When CdSiP<sub>2</sub> (cadmium silicon phosphide) [Pna2<sub>1</sub>] is calculated with r2SCAN+rVV10, the magnetic moment is 0.00 Bohr magnetons per atom. We ran r2SCAN+rVV10 on Br3 Na1 Sn1 [Cc] and found that its magnetic moment is 0.00 Bohr magnetons per atom. We ran r2SCAN on CaPb<sub>2</sub>F<sub>6</sub> [P-3m1] and found that its magnetic moment is 0.00 Bohr magnetons per atom. When Tc<sub>3</sub>Al<sub>2</sub>Si<sub>4</sub> [C2] is calculated with r2SCAN, the magnetic moment is 0.00 Bohr magnetons per atom. When Ca<sub>2</sub>BCN [Cm] is calculated with r2SCAN, the magnetic moment is 0.00 Bohr magnetons per atom. We ran r2SCAN on Li<sub>2</sub>MgH<sub>4</sub> [P4<sub>1</sub>22] and found that its magnetic moment is 0.00 Bohr magnetons per atom. When SrBi<sub>7</sub>Te<sub>2</sub> [R-3m] is calculated with r2SCAN, the magnetic moment is 0.04 Bohr magnetons per atom. When Tl<sub>3</sub>NbO<sub>4</sub> [Imm2] is calculated with r2SCAN, the magnetic moment is 0.00 Bohr magnetons per atom.